{"formula": "monoclinic HfO₂", "case": "niobium substitutional on hafnium neighboring an aluminum substitutional on hafnium, charge +1, spin 1/2, about C1 symmetry, nucleus: Hf with 7 O at 2.03 to 2.32 Å, 2.32 Å from the atom with the most spin", "xc": "DD-PBE0 on HSE06 geometries", "remark": "a lower, rearranged state exists; the isotropic part lacks core polarization", "¹⁷⁷Hf Fermi contact hyperfine interaction [MHz]": -13.6, "¹⁷⁷Hf dipolar HFC A_dip (A∥ = A_iso + 2A_dip) [MHz]": -0.74}